In<sub>2</sub>ScP<sub>2</sub>Sb in #187 / DFT (LDA) / DOS near E<sub>F</sub> (about ±0.2 eV) 0.400 states/eV per atom
iron(II) selenide in #129, [110] axis strained by +3%, remaining dimensions unchanged / DFT-PBE (remark: doubtful) / DOS near E<sub>F</sub> (about ±0.2 eV) 0.727 states/eV per atom / average electron speed at the Fermi level 2.460 10⁵ m/s